First-principles data

compound  theory  remark  result
Cu2ZnSiTe4(001) [I-42m] grown on Pb2ZrTiO6(110) [I4mm] [perovskite (100)]  r2SCAN+rVV10 with HSE06 band edges  this method missed its lab check  conduction band offset Ec(Cu2ZnSiTe4) − Ec(Pb2ZrTiO6) -0.78 eV
R-3m GeSb2Te4(0001) on P63/mmc WS2(0001)  r2SCAN+rVV10 with HSE06 band edges  this method missed its lab check  conduction band offset Ec(GeSb2Te4) − Ec(WS2) -0.52 eV
I-42d CuBS2(101) on I-43d Bi4Ge3O12(110)  r2SCAN+rVV10 with HSE06 band edges  this method missed its lab check  conduction band offset Ec(CuBS2) − Ec(Bi4Ge3O12) -0.18 eV
HfSe3(001) [P21/m] grown on PoO2(110) [Fm-3m]  r2SCAN+rVV10 with HSE06 band edges  this method missed its lab check  conduction band offset Ec(HfSe3) − Ec(PoO2) -1.07 eV
Cs2HgO2(110) [I4/mmm] grown on Bi2GeO5(100) [Cmc21]  r2SCAN+rVV10 with HSE06 band edges  this method missed its lab check  conduction band offset Ec(Cs2HgO2) − Ec(Bi2GeO5) 0.49 eV
BiOF(001) [P4/nmm] grown on MgO(100) [Fm-3m]  r2SCAN+rVV10 with HSE06 band edges  this method missed its lab check  conduction band offset Ec(BiOF) − Ec(MgO) -3.70 eV
PbBr2(001) [Pnma] grown on WS2(0001) [P63/mmc]  r2SCAN+rVV10 with HSE06 band edges  this method missed its lab check  conduction band offset Ec(PbBr2) − Ec(WS2) 0.44 eV
XeF3(10-1) [P21/c] grown on Sb2TeSe2(0001) [R3m]  r2SCAN+rVV10 with HSE06 band edges  this method missed its lab check  conduction band offset Ec(XeF3) − Ec(Sb2TeSe2) 0.37 eV